Calculated properties

Calculations on C2H14F2Fe2N2O10S2 in P-1, no. 2 with r2SCAN+U+rVV10 yield a V_zz(N) of 2.38 ×10²¹ V/m², a (V_xx − V_yy)/V_zz at the N site of 0.05, a magnitude of the N quadrupole coupling constant of 1.18 MHz, a highest pure quadrupole resonance frequency of nitrogen of 0.898 MHz, a V_zz(C) of 3.63 ×10²¹ V/m² and a (V_xx − V_yy)/V_zz at the C site of 0.31.

Calculations on SrB2O4 in Pbcn, no. 60 with DFT-r2SCAN yield a V_zz(Sr) of 1.71 ×10²¹ V/m², a (V_xx − V_yy)/V_zz at the Sr site of 0.58, a magnitude of the Sr quadrupole coupling constant of 12.6 MHz, a highest pure quadrupole resonance frequency of strontium of 2.04 MHz, a V_zz(B) of 2.54 ×10²¹ V/m² and a (V_xx − V_yy)/V_zz at the B site of 0.54.

Calculations on Sc2GaAs in Cmcm with DFT-r2SCAN yield a V_zz(Ga) of -3.68 ×10²¹ V/m², a (V_xx − V_yy)/V_zz at the Ga site of 0.41, a magnitude of the Ga quadrupole coupling constant of 15.2 MHz, a highest pure quadrupole resonance frequency of gallium of 7.83 MHz, a V_zz(As) of -4.12 ×10²¹ V/m² and a (V_xx − V_yy)/V_zz at the As site of 0.15.

With DFT-r2SCAN, we obtain for Ca8Mg2Ni in C2/m, no. 12 a V_zz(Mg) of -0.47 ×10²¹ V/m², a (V_xx − V_yy)/V_zz at the Mg site of 0.40, a magnitude of the Mg quadrupole coupling constant of 2.26 MHz, a highest pure quadrupole resonance frequency of magnesium of 0.658 MHz, a V_zz(Ni) of -5.59 ×10²¹ V/m² and a (V_xx − V_yy)/V_zz at the Ni site of 0.29.

Calculations on Mg3Ga2 in P4/mbm with DFT-r2SCAN yield a V_zz(Ga) of 4.68 ×10²¹ V/m², a (V_xx − V_yy)/V_zz at the Ga site of 0.55, a magnitude of the Ga quadrupole coupling constant of 19.3 MHz and a highest pure quadrupole resonance frequency of gallium of 10.1 MHz.

With DFT-r2SCAN, we obtain for Ca2Rh4SnSb3 in P-4m2, no. 115 a V_zz(Ca) of 0.81 ×10²¹ V/m², a (V_xx − V_yy)/V_zz at the Ca site of 0.51, a magnitude of the Ca quadrupole coupling constant of 0.800 MHz, a highest pure quadrupole resonance frequency of calcium of 0.167 MHz, a V_zz(Sn) of -14.2 ×10²¹ V/m² and a (V_xx − V_yy)/V_zz at the Sn site of 0.00.

With DFT-r2SCAN, we obtain for Ca2Zn3Ga4Si in P-4m2 a V_zz(Ca) of 1.10 ×10²¹ V/m², a (V_xx − V_yy)/V_zz at the Ca site of 0.59, a magnitude of the Ca quadrupole coupling constant of 1.08 MHz, a highest pure quadrupole resonance frequency of calcium of 0.224 MHz, a V_zz(Si) of -2.38 ×10²¹ V/m² and a (V_xx − V_yy)/V_zz at the Si site of 0.00.

With DFT-r2SCAN, we obtain for Na4Sc3NpSe8 in R-3m, no. 166 a V_zz(Sc) of -0.59 ×10²¹ V/m², a (V_xx − V_yy)/V_zz at the Sc site of 0.89, a magnitude of the Sc quadrupole coupling constant of 3.13 MHz and a highest pure quadrupole resonance frequency of scandium of 0.614 MHz.

With r2SCAN+rVV10, we obtain for Ba8BiSb3At4 in R-3m, no. 166 a V_zz(Bi) of 11.1 ×10²¹ V/m², a (V_xx − V_yy)/V_zz at the Bi site of 0.00, a magnitude of the Bi quadrupole coupling constant of 113 MHz, a highest pure quadrupole resonance frequency of bismuth of 18.8 MHz, a V_zz(Sb) of 4.81 ×10²¹ V/m² and a (V_xx − V_yy)/V_zz at the Sb site of 0.07.

With r2SCAN+rVV10, we obtain for BaSn2Sb2 in R-3m, no. 166 a V_zz(Ba) of -0.62 ×10²¹ V/m², a (V_xx − V_yy)/V_zz at the Ba site of 0.00, a magnitude of the Ba quadrupole coupling constant of 3.53 MHz, a highest pure quadrupole resonance frequency of barium of 1.76 MHz, a V_zz(Sn) of -3.74 ×10²¹ V/m² and a (V_xx − V_yy)/V_zz at the Sn site of 0.00.

Calculations on Cd2MnPuO6 in R-3, no. 148 with r2SCAN+U yield a V_zz(Cd) of 16.6 ×10²¹ V/m², a (V_xx − V_yy)/V_zz at the Cd site of 0.00, a V_zz(Mn) of -0.30 ×10²¹ V/m², a (V_xx − V_yy)/V_zz at the Mn site of 0.00, a magnitude of the Mn quadrupole coupling constant of 2.38 MHz and a highest pure quadrupole resonance frequency of manganese of 0.714 MHz.

Calculations on Sc2HfGa9 in P4/mmm, no. 123 with DFT-r2SCAN yield a V_zz(Sc) of 0.31 ×10²¹ V/m², a (V_xx − V_yy)/V_zz at the Sc site of 0.00, a magnitude of the Sc quadrupole coupling constant of 1.67 MHz, a highest pure quadrupole resonance frequency of scandium of 0.357 MHz, a V_zz(Hf) of -3.51 ×10²¹ V/m² and a (V_xx − V_yy)/V_zz at the Hf site of 0.00.

With r2SCAN+rVV10, we obtain for Sr2NiRh in R3m, no. 160 a V_zz(Ni) of -3.71 ×10²¹ V/m², a (V_xx − V_yy)/V_zz at the Ni site of 0.00, a magnitude of the Ni quadrupole coupling constant of 14.5 MHz, a highest pure quadrupole resonance frequency of nickel of 7.27 MHz, a V_zz(Rh) of -0.43 ×10²¹ V/m² and a (V_xx − V_yy)/V_zz at the Rh site of 0.00.

Calculations on Mg4CuZn2 in R-3m, no. 166 with DFT-r2SCAN yield a V_zz(Cu) of 0.36 ×10²¹ V/m², a (V_xx − V_yy)/V_zz at the Cu site of 0.00, a magnitude of the Cu quadrupole coupling constant of 1.92 MHz, a highest pure quadrupole resonance frequency of copper of 0.958 MHz, a V_zz(Zn) of -0.43 ×10²¹ V/m² and a (V_xx − V_yy)/V_zz at the Zn site of 0.00.

With DFT-r2SCAN, we obtain for Ag4Au5 in I4/mmm a V_zz(Ag) of 1.38 ×10²¹ V/m² and a (V_xx − V_yy)/V_zz at the Ag site of 0.67.

Calculations on TlBaMnBr5 in C2/c with r2SCAN+U+rVV10 yield a V_zz(Mn) of 1.09 ×10²¹ V/m², a (V_xx − V_yy)/V_zz at the Mn site of 0.65, a magnitude of the Mn quadrupole coupling constant of 8.69 MHz and a highest pure quadrupole resonance frequency of manganese of 2.43 MHz.